Calculated properties

orthorhombic Li2ZnF4(110) surface (Imma) / r2SCAN meta-GGA / γ_surf: 0.54 J/m2
orthorhombic NiMnFeS4(001) surface (Imma) / r2SCAN meta-GGA / γ_surf: 0.70 J/m2
hexagonal ScMn6Sn6(10-13) surface (P6/mmm) / r2SCAN meta-GGA (remark: perhaps lowered by a distortion) / γ_surf: 1.03 J/m2
trigonal NdAl2Ge2(10-11) surface (P-3m1) / r2SCAN+rVV10 / γ_surf: 0.91 J/m2